Zn₂La₃Ge (space group P4/mmm, #123)
functional: PBEsol
energy of formation: -0.42 eV per atom

ZnFr₂F₄ (space group I4/mmm, #139)
functional: r2SCAN+D4+SOC
energy of formation: -2.81 eV per atom

SrSn2Te3 (space group P-3m1)
functional: r2SCAN
energy of formation: -0.81 eV per atom

GaSbSeTe2 (space group C2/m)
functional: r2SCAN+D3(BJ)
energy of formation: -0.28 eV per atom

Au₃Ta (space group P-6m2, #187)
functional: MS2
energy of formation: -0.03 eV per atom

ordered ZrAgAl₀.₂₅Ga₀.₇₅ (space group Imm2, #44)
functional: HSE06
energy of formation: -0.36 eV per atom

IrLaBa (space group P3m1, #156)
functional: TPSS
energy of formation: -0.30 eV per atom

CuScMgP₂ (space group P3m1, #156)
functional: PBEsol
energy of formation: -0.85 eV per atom

ordered Mg₀.₅Hg₀.₂₅Zn₀.₂₅S (space group P-4m2, #115)
functional: r2SCAN
energy of formation: -1.12 eV per atom

Ti₂Ba₃Te₆ (space group I4/mmm, #139)
functional: HSE06
energy of formation: -1.44 eV per atom

NiCu₂Al₃ (space group Imma, #74)
functional: BEEF-vdW
energy of formation: -0.24 eV per atom

Nb2WTaC4 (space group Cm)
functional: BLYP
energy of formation: -0.26 eV per atom

In4AsP3 (space group Cm)
functional: r2SCAN
energy of formation: -0.37 eV per atom

AgSn2Br5 (space group C2/c)
functional: optB88-vdW
remark: doubtful: it includes the strain energy of another functional's geometry
energy of formation: -0.94 eV per atom

BiLa₆S₁₂ (space group R-3, #148)
functional: PBEsol
energy of formation: -1.72 eV per atom

TiLi₂K₂Te₄ (space group C222, #21)
functional: r2SCAN+D3(BJ)+SOC
energy of formation: -1.13 eV per atom

ordered In₀.₄Ga₀.₆N (space group Imm2, #44)
functional: PBEsol
energy of formation: -0.30 eV per atom

Pb₃Pt₂Se₂Te₃ (space group R3m, #160)
functional: SevenNet-l3i5 (machine-learned potential)
energy of formation: -0.34 eV per atom

Ga₂ScZr₆N₃ (space group C2/m, #12)
functional: HSE06
energy of formation: -1.07 eV per atom

CoMoZrHf (space group P4mm, #99)
functional: SCAN
remark: doubtful: it includes the strain energy of another functional's geometry
energy of formation: -0.22 eV per atom

VTa₂C₂Si (space group I4mm, #107)
functional: PET-MAD-S 1.6 (machine-learned potential)
energy of formation: -0.39 eV per atom

SnAuAg (space group I4mm, #107)
functional: SevenNet-0 (machine-learned potential)
energy of formation: -0.07 eV per atom

Sb₆S₃Se₂Te₄ (space group Cm, #8)
functional: optB88-vdW
energy of formation: -0.20 eV per atom

Ti2Se3 (space group R-3c)
functional: PET-OMat-S (machine-learned potential)
energy of formation: -1.11 eV per atom

ZrLa₂CaO₆ (space group R-3, #148)
functional: PBEsol
energy of formation: -3.40 eV per atom

CsRbSbF5 (space group Amm2)
functional: r2SCAN+SOC
remark: doubtful: it includes the strain energy of another functional's geometry
energy of formation: -2.83 eV per atom

Ba3SrO4 (space group Cmmm)
functional: r2SCAN+D3(BJ)
energy of formation: -2.86 eV per atom

Pb₃PtLa₂ (space group Imm2, #44)
functional: HSE06
energy of formation: -0.61 eV per atom

VSn (space group P6/mmm)
functional: TPSS
energy of formation: -0.08 eV per atom

PtZrHf₂ (space group P4/mmm, #123)
functional: LDA
energy of formation: -0.56 eV per atom

Al₂Mo₂C (space group P6₃/mmc, #194)
functional: HSE06
remark: doubtful: it includes the strain energy of another functional's geometry
energy of formation: -0.18 eV per atom

Au₂ThRb₂Te₄ (space group C2/m, #12)
functional: PBEsol
energy of formation: -0.84 eV per atom